a hydrogen-like model (on r2SCAN+rVV10's band mass) predicts that interstitial Cu in Cd2ZnSe3 [Imm2] (remark: a hydrogen-like estimate) has a donor ionisation energy EC − ED calculated with DD-RSH-CAM of 0.02 eV and a DD-RSH-CAM energy separation between the deepest defect level and the nearer of the VBM and CBM of 0.02 eV.
the study of a defect in DD-RSH-CAM (with r2SCAN's lattice and size correction) predicts that the point defect Ca_Y in yttrium fluoride [P-3c1, #165] has a donor ionisation energy EC − ED calculated with DD-RSH-CAM of 10.86 eV, a defect acceptor level above the VBM (DD-RSH-CAM) of 3.29 eV and a DD-RSH-CAM energy separation between the deepest defect level and the nearer of the VBM and CBM of 3.29 eV.
the study of a defect in DD-RSH-CAM (with r2SCAN's lattice and size correction) gives the point defect Cd_i in Zn3SeS2 [Cc, #9] a donor ionisation energy EC − ED calculated with DD-RSH-CAM of 0.73 eV and a DD-RSH-CAM energy separation between the deepest defect level and the nearer of the VBM and CBM of 0.83 eV.
the study of a defect in DD-RSH-CAM (with r2SCAN's lattice and size correction) predicts that the point defect Co_i in ordered Mg0.75Zn0.25O [Cm, #8] has a donor ionisation energy EC − ED calculated with DD-RSH-CAM of 0.34 eV, a defect acceptor level above the VBM (DD-RSH-CAM) of 6.40 eV and a DD-RSH-CAM energy separation between the deepest defect level and the nearer of the VBM and CBM of 0.86 eV.